First-principles data

elementary step cyclo[CH(O)CHCHCHCHCH]* + O* -> cyclo[CCHCHCH(O)CHCH]* + OH* on the Ir(100) surface by harmonic transition-state theory on rev-vdW-DF2 (remark: this method missed its lab check on barriers; the barrier may be too low, as DFT didn't follow the whole path; a lower minimum lies just before the saddle) -> log10 k_fwd (s⁻¹ per site, unit coverages) at 200 °C 0.7, log10 k_fwd (s⁻¹ per site, unit coverages) at 300 °C 2.8, log10 k_fwd (s⁻¹ per site, unit coverages) at 400 °C 4.3
amorphous SiO2 with 4.1 OH per nm², band of the antisymmetric Si-O stretch of O bonded to two Si (the lower in wavenumber of 2 such; one mode per cell) at the reacting site after the step O-H* + O-SiMe2(NMe2)* → (O)2SiMe2* + HNMe2 (earlier: SiMe2(NMe2)2 binds at O-H and loses NMe2 as HNMe2), 1.5 nm² cell by GGA-PBEsol (remark: not checked against measurements; one small patch, and a learned potential made the glass; the product may have lower forms) -> IR intensity per cell from the dynamic dipole normal to the surface 8.2 km/mol
gas-phase ligand exchange Ti(N(CH3)2)2Cl2 + Al(CH3)3 → Ti(N(CH3)2)2(CH3)Cl + Al(CH3)2Cl by transition-state theory with Eckart tunneling on ωB97M-V//ωB97X-D3(BJ) (remark: not checked against measurements; overstated, as the saddle lies below the reactants) -> log10 P_rxn (per collision, T = 100 °C, high-pressure limit) -4.6, log10 P_rxn (per collision, T = 200 °C, high-pressure limit) -5.0, log10 P_rxn (per collision, T = 300 °C, high-pressure limit) -5.3, log10 P_rxn (per collision, T = 400 °C, high-pressure limit) -5.4
monoclinic gallia, Fe–Li defect pair (Fe_Ga–Li_Ga), ground-state configuration in each charge state by DD-r2SCAN (remark: the supercell may bias an open shell's anisotropy; not checked against measurements) -> gradient of formation energy against tensile biaxial strain, (001) plane, charge -1, p-type limit (EF at VBM) 0 meV/%, dE^f/dε under [100] uniaxial tension, charge state -1, EF = EV -13 meV/%
a W vacancy near the interface of amorphous HfO2 on monolayer WSe2, 3.2 Å into the monolayer WSe2 from interface 2, at a site bonded to 6 Se by HISS (remark: one site in one model; the carrier is trapped on other atoms nearby; not converged with the cell's size; the same calculation in HSE06 missed its lab check) -> defect level (-3/-4) above the valence band edge of monolayer WSe2 1.47 eV
gas-phase reaction C6H5NH2 + SiCl(OSiH3)3 → HCl + Si(OSiH3)3(NHC6H5), second reactant: a molecular model of a chloride; surface modeled: silica by transition-state theory with Eckart tunneling on r2SCAN-D4//ωB97X-D3(BJ) (remark: not checked against measurements) -> log10 k_HPL at 100 °C (k in cm³/molecule/s) -24.0, log10 k_HPL at 200 °C (k in cm³/molecule/s) -22.6, log10 k_HPL at 300 °C (k in cm³/molecule/s) -21.6, log10 k_HPL at 400 °C (k in cm³/molecule/s) -20.9
pristine β-Si3N4(0001), surface Si atom (bonded to 3 N, and to Xe of the adsorbate; 0.4 Å below the adsorbate-free surface's top heavy atom) beside reacted XeF2 (split into Xe (on Si) and 2 × F (on Si)), adsorbate coverage of 0.67 per nm² by r2SCAN ΔSCF on r2SCAN+rVV10 geometries (remark: its lab check passed, but had no case like this; the surface is metastable, as it has a lower form; other products may be lower; less sure, as electrons probably drifted into a level that the hole pulls down) -> Si 2p3/2 core-level binding energy (CLBE, from the surface's pre-adsorption vacuum level, aligned to one measured peak) 107.24 eV, ΔBE(Si 2p3/2) vs. the substrate peak 0.43 eV, final-state relaxation term in BE(Si 2p3/2) − BE(substrate Si 2p3/2) -0.19 eV
the reaction HCl* → Cl* + H* on Si/Ti-terminated Ti5Si3(0001) by RPBE//rev-vdW-DF2 (remark: the program warned about an electronic state; the saddle is mainly another motion than the bond's breaking) -> ETS − EIS, with the adsorbed reactant as initial state 0.01 eV, ETS relative to the gas-phase reactant -0.08 eV
wurtzite gallium mononitride, Be–Si defect pair (Be_Ga–Si_Ga), charge 0, atom: Be with 4 N at 1.77 to 2.02 Å, part of the defect by r2SCAN ΔSCF (remark: such values missed their lab check, which had only other elements; functionals differ on Be's initial-state shifts) -> Be 1s BE shift due to initial-state effects, relative to the Be-on-Ga defect at q = -1 0.51 eV, final-state contribution to the Be 1s core-level shift relative to Be on the Ga site in charge state -1 0.10 eV
w-aluminium nitride, Ge–Zr defect pair (Ge_Al–Zr_Al), charge -1, spin 1/2, about Cs symmetry, nucleus: N with 3 Al at 1.88 to 1.90 Å and 1 Ge at 1.98 Å, 4.09 Å from the atom with the most spin, mean of 2 alike by HSE -> principal component of A(¹⁴N) with the smallest absolute value 8.92 MHz, nitrogen-14 hyperfine interaction tensor eigenvalue with the middle absolute value 9.12 MHz, largest-magnitude principal value of the ¹⁴N hyperfine tensor 12.3 MHz, core spin-polarisation contribution to the ¹⁴N Fermi contact term -0.75 MHz
peracetic acid oxidation of the Si-H bond of SiH(OH)2-H in water, with 3 extra water molecules treated explicitly, 1 mol L⁻¹ etchant, oxidation via a multistep mechanism by ωB97M-V/SMD//B3LYP-D4 (remark: this method missed its lab check) -> E_elec(PC) rel. to isolated reactants -505.7 kJ/mol
the reaction SiH2I2* → SiH2I* + I* on Ru/Si-terminated CsCl-type RuSi(110) precovered with 6.2 CO per nm², 0.97 nm² cell by harmonic transition-state theory on r2SCAN+rVV10//rev-vdW-DF2 (remark: the same calculation in rev-vdW-DF2 missed its lab check on clean surfaces' barriers; the saddle has no imaginary mode on a rigid slab) -> log10 of the reverse rate constant in s⁻¹ at 300 °C, per site at unit coverages -8.4, log10(reaction probability per collision from the gas) at 300 °C, site blocking by the layer ignored -4.7